First-principles data

compound & symmetry & method & result \\
\hline
CeHo$_{3}$Na$_{4}$S$_{8}$ & R$\bar{3}$m, #166 & r2SCAN meta-GGA & mean electron mass 0.68 m_e \\
calcium selenate & I4$_{1}$/amd, #141 & r2SCAN meta-GGA & volume 13.7 Å³/atom \\